DFT results

DFT-PBEsol run on 3C-SiC(1 1 0) (F4̄3m), H-terminated 4.6 Å slab finished: slab thickness between the outermost non-H nuclei = 3.051 Å, d_min (non-H atoms only) = 1.867 Å
DFT (LDA) run on Ge-IV(1 1 0), H-terminated 9.7 Å slab finished: slab thickness between the outermost non-H nuclei = 9.327 Å, d_min (non-H atoms only) = 2.394 Å
DFT-PBEsol run on ordered Si₀.₅Ge₀.₅(1 0 0) (Iba2), H-terminated 10.2 Å slab finished: slab thickness between the outermost non-H nuclei = 7.955 Å, d_min (non-H atoms only) = 2.367 Å
DFT-PBE run on Si(1 1 0), H-terminated 3.9 Å slab finished: slab thickness between the outermost non-H nuclei = 1.897 Å, d_min (non-H atoms only) = 2.354 Å